Computed values

Compound; Space group; System; Method; Remark; Result; experimental value
Ti2Co2Cu2PbAl; P-4m2; -; r2SCAN meta-GGA; -; "density 8.626 g/cm³; mean distance to the nearest neighbour 2.565 Å; lattice constant a 4.215 Å; lattice constant c 6.228 Å; mean distance from the Pb site to its 8 nearest neighbours 2.725 Å"; -
Hg6S5Te; R3; -; r2SCAN meta-GGA; -; "density 7.483 g/cm³; mean distance to the nearest neighbour 2.584 Å; lattice constant a 7.396 Å; lattice constant c 20.96 Å; mean distance from the Hg site to its 4 nearest neighbours 2.622 Å"; -
Ta2Ag3; I4/mmm; -; r2SCAN meta-GGA; -; "density 13.15 g/cm³; mean distance to the nearest neighbour 2.840 Å; lattice constant a 2.840 Å; lattice constant c 21.46 Å; mean distance from the Ag site to its 12 nearest neighbours 2.905 Å"; -
Hf2AuAg; Pmma; -; r2SCAN meta-GGA; -; "density 14.33 g/cm³; mean distance to the nearest neighbour 2.846 Å; lattice constant a 4.878 Å; lattice constant b 4.876 Å; lattice constant c 6.447 Å; mean distance from the Hf site to its 14 nearest neighbours 3.143 Å"; -
Pd5RhCo10; C222; -; DFT (PBEsol); -; "density 10.53 g/cm³; mean distance to the nearest neighbour 2.531 Å; lattice constant a 5.144 Å; lattice constant b 14.60 Å; lattice constant c 5.145 Å; mean distance from the Pd site to its 12 nearest neighbours 2.582 Å"; -
Sr2SeI2; R-3m; -; HSE06+D3; -; "density 4.281 g/cm³; mean distance to the nearest neighbour 3.203 Å; lattice constant a 4.576 Å; lattice constant c 32.60 Å; mean distance from the Se site to its 6 nearest neighbours 3.174 Å"; -
Pb2Hg2S3Te; Amm2; -; HSE06 hybrid DFT; -; "density 6.891 g/cm³; mean distance to the nearest neighbour 2.682 Å; lattice constant a 4.296 Å; lattice constant b 10.11 Å; lattice constant c 11.54 Å; mean distance from the Hg site to its 4 nearest neighbours 2.760 Å"; -
In2Ga5N5Sb2; R3m; -; r2SCAN meta-GGA; -; "density 6.394 g/cm³; mean distance to the nearest neighbour 2.167 Å; lattice constant a 3.343 Å; lattice constant c 71.79 Å; mean distance from the N site to its 4 nearest neighbours 2.041 Å"; -
CaSb2O4; I4/mmm; -; r2SCAN meta-GGA; -; "density 5.452 g/cm³; mean distance to the nearest neighbour 2.119 Å; lattice constant a 3.247 Å; lattice constant c 20.09 Å; mean distance from the Sb site to its 6 nearest neighbours 2.397 Å"; -
Rb2LiNF6; Fm-3m; -; HSE06 hybrid DFT; -; "density 3.842 g/cm³; mean distance to the nearest neighbour 2.068 Å; lattice constant a 8.087 Å; mean distance from the Li site to its 6 nearest neighbours 2.226 Å"; -
PuIn2; P6/mmm; -; DFT (PBEsol); not the ground state; "density 10.86 g/cm³; mean distance to the nearest neighbour 3.035 Å; lattice constant a 5.116 Å; mean distance from the In site to its 3 nearest neighbours 2.954 Å"; -
Li4LuSc3Te8; C2/m; -; HSE06 hybrid DFT; -; "density 5.437 g/cm³; mean distance to the nearest neighbour 2.921 Å; lattice constant a 13.74 Å; lattice constant b 8.350 Å; lattice constant c 9.970 Å; β of the conventional cell 133.5 °"; -
LuSc5Se4P4; P-1; -; r2SCAN meta-GGA; -; "density 4.392 g/cm³; mean distance to the nearest neighbour 2.666 Å; lattice constant a 6.627 Å; lattice constant b 7.585 Å; lattice constant c 7.678 Å; mean distance from the P site to its 5 nearest neighbours 2.674 Å"; -
simple cubic As; -; -; r2SCAN+D3(BJ); -; "density 6.315 g/cm³; mean distance to the nearest neighbour 2.701 Å; lattice constant a 2.701 Å; mean distance from the As site to its first shell of neighbours 2.701 Å"; As (phase not stated): density 5.72 g/cm³ (293 K, one allotrope, not named)
Cd3ZnS3Se; R3m; -; DFT (PBEsol); -; "density 6.180 g/cm³; mean distance to the nearest neighbour 2.661 Å; lattice constant a 3.786 Å; lattice constant c 37.53 Å; mean distance from the Cd site to its 6 nearest neighbours 2.728 Å"; -
Zn2Ni12CuAg; Cmmm; -; r2SCAN meta-GGA; -; "density 9.256 g/cm³; mean distance to the nearest neighbour 2.446 Å; lattice constant a 7.027 Å; lattice constant b 10.18 Å; lattice constant c 5.049 Å; mean distance from the Zn site to its 12 nearest neighbours 2.538 Å"; -
Tl4Sb3PS4; Cm; -; DFT (PBEsol); -; "density 6.849 g/cm³; mean distance to the nearest neighbour 2.588 Å; lattice constant a 8.956 Å; lattice constant b 8.236 Å; lattice constant c 8.886 Å; β of the conventional cell 96.86 °"; -
Fe3CoS6; R-3; -; DFT (PBEsol); -; "density 5.077 g/cm³; mean distance to the nearest neighbour 2.183 Å; lattice constant a 5.690 Å; lattice constant c 14.66 Å; mean distance from the Co site to its 6 nearest neighbours 2.253 Å"; -
Zn5NiSe8; F-43m; -; r2SCAN meta-GGA; -; "density 5.803 g/cm³; mean distance to the nearest neighbour 2.405 Å; lattice constant a 10.52 Å; mean distance from the Zn site to its first shell of neighbours 2.563 Å"; -
TiCo3Ni2; Amm2; -; DFT (PBEsol); -; "density 8.611 g/cm³; mean distance to the nearest neighbour 2.441 Å; lattice constant a 3.970 Å; lattice constant b 2.585 Å; lattice constant c 12.85 Å; mean distance from the Ti site to its 12 nearest neighbours 2.517 Å"; -
HfMo2Mn; F-43m; -; DFT (PBEsol); -; "density 11.69 g/cm³; mean distance to the nearest neighbour 2.697 Å; lattice constant a 6.229 Å; mean distance from the Hf site to its 8 nearest neighbours 2.697 Å"; -
MnMoPtNi; Pmmm; -; r2SCAN meta-GGA; doubtful; "density 12.27 g/cm³; mean distance to the nearest neighbour 2.659 Å; lattice constant a 3.659 Å; lattice constant b 3.859 Å; lattice constant c 3.879 Å; mean distance from the Mn site to its 12 nearest neighbours 2.687 Å"; -
InCdBi; Pnma; -; r2SCAN meta-GGA; -; "density 8.687 g/cm³; mean distance to the nearest neighbour 3.128 Å; lattice constant a 9.567 Å; lattice constant b 3.232 Å; lattice constant c 10.79 Å; mean distance from the Cd site to its 10 nearest neighbours 3.274 Å"; -
HfFe4Zr; F-43m; uniaxial strain ε = +2% along [001]; DFT (PBEsol); -; "density 9.937 g/cm³; mean distance to the nearest neighbour 2.559 Å; shortest distance from Hf to its first shell of neighbours 2.845 Å; longest distance from Hf to its first shell of neighbours 2.992 Å; mean transverse strain -0.676 %"; -
Zr4N4BrClI2; C2; -; HSE06+D3; -; "density 4.660 g/cm³; mean distance to the nearest neighbour 2.364 Å"; -
YAlO3; R-3c; -; r2SCAN meta-GGA; -; "density 5.396 g/cm³; mean distance to the nearest neighbour 1.959 Å; lattice constant a 5.259 Å; lattice constant c 12.63 Å; mean distance from the Y site to its 6 nearest neighbours 2.435 Å"; YAlO3 (orthorhombic, Pnma): density 5.35 g/cm³ (single crystal, undoped)
Sr2PdAg; Fm-3m; -; r2SCAN meta-GGA; -; "density 5.898 g/cm³; mean distance to the nearest neighbour 3.290 Å; lattice constant a 7.598 Å; shortest distance from Pd to another atom 3.290 Å"; -
AuZn2Ag; P4/mmm; -; r2SCAN meta-GGA; -; "density 11.59 g/cm³; mean distance to the nearest neighbour 2.720 Å; lattice constant a 3.161 Å; lattice constant c 6.247 Å; mean distance from the Ag site to its 10 nearest neighbours 2.816 Å"; -
Li4B4TeSSe6; P1; -; HSE06 hybrid DFT; -; "density 4.121 g/cm³; mean distance to the nearest neighbour 2.159 Å; lattice constant a 5.610 Å; lattice constant b 5.890 Å; lattice constant c 10.12 Å"; -
Ti2MoS4Se2; P3m1; -; rev-vdW-DF2; -; "density 4.409 g/cm³; mean distance to the nearest neighbour 2.471 Å; lattice constant a 3.318 Å; lattice constant c 18.88 Å; mean distance from the Ti site to its 6 nearest neighbours 2.437 Å"; -
Ta4AuHgC2; P-6m2; -; r2SCAN meta-GGA; -; "density 15.73 g/cm³; mean distance to the nearest neighbour 2.367 Å; lattice constant a 3.151 Å; lattice constant c 14.06 Å; mean distance from the Ta site to its 3 nearest neighbours 2.173 Å"; -
Cu5CoPd3Pt; Pmm2; -; DFT (PBEsol); -; "density 11.66 g/cm³; mean distance to the nearest neighbour 2.559 Å; lattice constant a 2.707 Å; lattice constant b 3.461 Å; lattice constant c 13.54 Å; mean distance from the Cu site to its 12 nearest neighbours 2.624 Å"; -